{"formula": "pristine Mo(110) against a methylated amorphous SiO2 model of SiOCH bearing 2.8 Si-CH3 and 1.4 OH groups per nm²", "case": "initial uptake of tetrakis(dimethylamido)molybdenum with no inhibitor, 10 Pa precursor partial pressure", "xc": "transition-state theory on r2SCAN+rVV10 (no better than guessing on published processes)", "remark": "this method missed its lab check on sticking probabilities; first steps on ideal surfaces, not a film's selectivity; one patch of a glass that a learned potential made; the slab may have a lower form; this approach missed its lab check on selectivity; uptake on Mo(110) may be too high", "log10 of the uptake rate on Mo(110) over that on SiOCH (150 °C)": 0.0, "log10 of the uptake rate on Mo(110) over that on SiOCH (250 °C)": 0.0, "log10 of the uptake rate on Mo(110) over that on SiOCH (350 °C)": 0.3}